Calculated properties

GeAs2Te4 in R-3m by evGW0@r2SCAN (remark: doubtful) → calculated minimum direct band gap 0.335 eV
Ta4SnC2S in P-6m2 by PET-MAD-S 1.6 (machine-learned potential) → single-crystal elastic constant C44 87.62 GPa, isotropic Poisson ratio (VRH) 0.311, polycrystalline longitudinal sound velocity 4.618 km s⁻¹, transverse elastic wave velocity in the polycrystal 2.420 km s⁻¹, Debye temperature from elastic wave velocities 328.9 K